Simulation summary

Calculations on a periodically ordered alloy containing 1 Y_Al per 4 Al lattice sites in AlN (P63mc) (wurtzite phase, neutral Al3YN4 cell with P3m1 symmetry, Y ordered in complete (0001) layers) with DFT (r2SCAN) (remark: a plane has slipped, so the cell is no longer wurtzite; good to about 1 Å³) yield a volume change per Y atom relative to the pure host of 10.8 Å³.